Calculated properties

reaction RhF6(g) + 3 [AlH(CH3)2]2(g) → Rh(s) + 1/2 Al(CH3)3(g) + 5 Al(CH3)2F(g) + 1/2 Al(CH3)F2(g) + 3 H2(g) | CCSD(T) with measured sublimation enthalpies | ΔH_298K for the reaction: -17.58 eV
In-Ga-O in the amorphous phase (In:Ga at. ratio 1:1), In atom (bonded to 6 O at 2.12 to 2.31 Å), defect-free, melt-quenched sample 8 | r2SCAN with semicore states (remark: such values missed their lab check, which had only other elements; a learned potential made the glass) | indium-115 quadrupolar coupling C_Q: -230 MHz
tantalum disilicide (P6222), Ir diffusing by the vacancy mechanism, substituting for Ta, as a complex with a vacant Ta site | DFT (r2SCAN) (remark: this method missed its lab check; an upper bound; a lower path may be missing) | extrinsic diffusion activation energy (fixed vacancy concentration): 5.57 eV
the reaction HI* → H* + I* on Ru(0001) precovered with 1.9 chd per nm², 1.59 nm² cell, chd: 1,3-cyclohexadiene | optB88-vdW//rev-vdW-DF2 (remark: not checked against measurements) | reaction energy at infinite separation of the adsorbed species: -2.34 eV
MgO (Fm-3m), Os on Mg's site, charge +2, spin 1, about D4h symmetry | hybrid DFT (HSE06) | sum of Mg atomic spin populations: 0.01 electrons | sum of O atomic spin populations: 0.50 electrons | sum of Os atomic spin populations: 1.48 electrons
the gas-phase ion-pair formation e⁻ + Ni(CO)(PH3) → Ni(PH3)⁻ (as loosely held pieces) + CO⁺ + e⁻ | B2GP-PLYP-D3(BJ)//ωB97X-D3(BJ) (remark: not checked against measurements; the double hybrid and the other functionals disagree) | minimum energy thermochemically required for the reaction at 0 K: 17.34 eV
β-silicon nitride, Si-site B adjacent to Si-site Mg, charge 0, spin 1/2, about C1 symmetry, nucleus: Si with 4 N at 1.70 to 1.85 Å, 1.85 Å from the atom with the most spin | DD-PBE0 on HSE06 geometries (remark: the isotropic part lacks core polarization) | isotropic part of the ²⁹Si hyperfine tensor: 22.7 MHz | anisotropic part b of the silicon-29 hyperfine interaction (where A∥ = a + 2b): 0.70 MHz
third transition state in the aqueous cleavage of the Hf-N bond of Hf(OH)3-NH2 (a cluster model of the oxidised surface of a nitride of Hf) by H2O2 (keeping its O-O bond), 3 further explicit waters, etchant at 1 mol/L, a path on which the metal first binds the new group; at this point: 2 H transfers | ωB97M-V/SMD//B3LYP-D4 | Hf-N Wiberg bond order (bond to the leaving group): 0.34 | net atomic charge of the hafnium centre from intrinsic atomic orbitals: 1.67 e | IAO partial charge of the leaving nitrogen atom: -0.79 e
La,Cl-codoped polar orthorhombic ZrO2 (Pca2₁) with La on 6.25% of cation sites and Cl on 3.12% of anion sites, zero stress, one Zr30La2O62Cl2 SQS supercell, coherent switching, oxygen moving across the cation planes, Pbcm pathway | r2SCAN+rVV10 | cell volume per cation at the saddle point: 34.68 Å³ | computed Eg (at the transition state): 4.12 eV
β-Ga2O3 (C2/m), Ca on Ga's site next to Mg on Ga's site, in its lowest form at each charge | HSEsol (remark: the pair may not be bound; not checked against measurements) | Ω_rel for q = -2 with EF at the valence-band maximum: 15.9 Å³ | relaxation volume ΔV_rel of the -2 charge state, Fermi energy at the conduction band edge: 1.7 Å³ | biaxial strain coefficient of the formation energy ((001) plane, tensile strain positive) in charge state -2, Fermi energy at the valence-band maximum: -296 meV/% | ∂E_form/∂ε for [100] uniaxial loading with free lateral relaxation, tensile strain positive, charge -2, Fermi energy at the VBM: -68 meV/%
aluminum nitride, Al-site Ca adjacent to Al-site Sc, charge +1, spin 1, about Cs symmetry, nucleus: Sc with 4 N at 2.02 to 2.08 Å, part of the defect, 4.7 Å from the atom with the most spin | PBEsol on HSE06 geometries (remark: transition-metal guests' couplings missed their lab check) | scandium-45 isotropic hyperfine constant: -0.49 MHz | anisotropic hyperfine constant b of ⁴⁵Sc (A∥ = a + 2b): -0.08 MHz
reaction Ni(iPr-dad)2* → Ni(iPr-dad)* + iPr-dad* on Al/Ni-terminated NiAl(110) precovered with 4.9 C2H5 per nm², 1.64 nm² cell, iPr-dad: 1,4-diisopropyl-1,4-diazabutadiene | harmonic transition-state theory on rev-vdW-DF2 (remark: this method missed its lab check on clean surfaces' barriers; a lower path may have been missed; may be too fast, as any rise to the separated fragments isn't counted) | log10 k_fwd (s⁻¹) at 200 °C: -13.5 | log10 k_fwd (s⁻¹) at 300 °C: -8.7 | log10 k_fwd (s⁻¹) at 400 °C: -5.4 | decadic logarithm of the reactive sticking coefficient at 300 °C in the absence of blocking by the layer: -21.8
clean Si(001)-2×1 treated in a periodic cell of four dimers, neutral N atom on Si's site, surface supercell of 1.18 nm² | HSE06-D3(BJ)//r2SCAN+rVV10 (remark: r2SCAN+rVV10 missed its lab check; includes a rearrangement of the surface; the dopant has lost some of that site's bonds) | second-layer (first subsurface layer) segregation energy, referenced to the ninth layer, negative if favourable: -1.07 eV
trigonal yttrium oxyfluoride, Y-site vanadium | hybrid DFT (HSE06) (remark: a charge may not be stable; the carriers may be the host's own; this method missed its lab check) | lowest value of q among the stable charge states: -3 e
gas-phase dissociation Ru(acac)2(cod) → Ru(acac)2 + cod, acac: acetylacetonato, cod: 1,5-cyclooctadiene | ωB97M-V//ωB97X-D3(BJ) (remark: not checked against measurements) | bond cleavage energy at 0 K: 2.26 eV
a Ga vacancy near the interface of Al2O3 on As-terminated In0.5Ga0.5As(001), 5.4 Å into the In0.5Ga0.5As from interface 2, the lower As-terminated (001) face of In0.5Ga0.5As against Al2O3, at a site bonded to 4 As | hybrid DFT (HSE06) (remark: one site in one model; one charge is only metastable; the defect moves or rebonds away from this site; includes a wider rearrangement of the stack; not converged with the cell's size; this method missed its lab check) | (+1/0) charge transition level above the VBM of In0.5Ga0.5As: 0.69 eV | CTL (+1/0) depth below the In0.5Ga0.5As CBM: -0.17 eV | E(+1/0) − EV, with EV of amorphous Al2O3: 4.28 eV | trap depth below the conduction band of amorphous Al2O3, +1/0 transition: 1.16 eV
amorphous InGaZnO_x (In/Ga/Zn molar ratio 1/1/2), O atom (neighbours Ga at 1.89 Å (which has 4 O), Zn at 2.01 Å (4 O), Zn at 2.02 Å (4 O), Zn at 2.20 Å (4 O); 2.74 Å from the defect) at an O vacancy holding two H (charge 0; as two H on metals; the missing O was bonded to 1 In, 1 Ga and 2 Zn; nearest metals In at 2.1 Å, Zn at 2.1 Å, Zn at 2.1 Å, Ga at 2.5 Å and Zn at 3.4 Å) | LAK ΔSCF on r2SCAN geometries (remark: not checked against measurements; a learned potential made the glass) | ΔEB(O 1s) with respect to the pristine-film O average: 0.16 eV
amorphous InGaZnO_x (In/Ga/Zn molar ratio 2/1/2), metal atom (of those within 4 Å) whose 1s level changes most at an O vacancy (charge +2) | HSE06 on r2SCAN geometries (remark: such values missed their lab check, which had only other elements; a learned potential made the glass; some sites include a lasting rearrangement of the glass) | unsigned ¹¹⁵In QCC (C_Q), avg. of the 3 sites with In–O CN of 6: 243 MHz
cobalt aluminide (Pm-3m), fully relaxed (110)[001] shear deformation | DFT (r2SCAN) | modulus of rigidity at low strain: 165 GPa
gaseous HONO, name: nitrous acid | binary-encounter-Bethe (BEB) theory on G0W0 levels//ωB97X-D3(BJ) (remark: not checked against measurements) | electron-impact TICS at 100 eV: 4.91 Å² | electron-impact TICS at 200 eV: 4.32 Å² | electron-impact TICS at 500 eV: 2.75 Å² | electron-impact TICS at 1000 eV: 1.73 Å²
amorphous HfO2 on amorphous Al2O3, O atom (bonded to 3 Hf at 2.04 to 2.26 Å; 4.1 Å from the defect's centre; 4.2 Å into the amorphous HfO2 from the interface) at an O vacancy (charge +2; 0.5 Å into the amorphous HfO2 from the interface) in a stack | r2SCAN ΔSCF on HSE06 geometries (remark: atoms' shifts narrowly missed their lab check; one small model of the interface; includes a wider rearrangement of the stack; atoms move off their sites) | O 1s binding energy shift relative to the average inside the defect-free amorphous HfO2: 0.63 eV
3C-silicon carbide, Si-site Mg, 3C polytype, charge -1, spin 1/2, about C3v symmetry, nucleus: Mg with 4 C at 2.06 to 2.20 Å, part of the defect, 2.2 Å from the atom with the most spin | DD-PBE0 on HSE06 geometries | magnesium-25 quadrupole coupling constant eQV_zz/h: 18.1 MHz | Voronoi spin population of the atom: 0.050 electrons
monoclinic hafnia, Hf-site Os, charge -3, spin 1/2, about C1 symmetry, nucleus: O with 1 Os at 1.97 Å and 2 Hf at 1.98 to 2.10 Å, 1.97 Å from the atom with the most spin | hybrid DFT (HSE06) (remark: this charge is never the stable one) | atomic p spin population ρp (PAW sphere): 0.040 electrons
substrate-free HfO2 film 6 cation layers thick, cut parallel to the (001) plane of the antipolar Pbca crystal, indices based on a 10.0 × 5.2 × 5.0 Å unit cell, no adsorbates, 2 Gd_Hf + 1 V_O per 52 Å² cell, dopants at the slab center | r2SCAN+rVV10 (remark: not checked against measurements; the k-mesh can miss a band edge; 4f levels left out) | ionization energy of the surface with the higher vacuum level: 7.08 eV | ionization potential (IP) at the face with the lower vacuum level: 5.93 eV | electron affinity (E_vac − EC), higher-E_vac face: 3.36 eV | electron affinity relative to the lower of the film's two vacuum levels: 2.21 eV | computed Eg (counting any surface states): 3.71 eV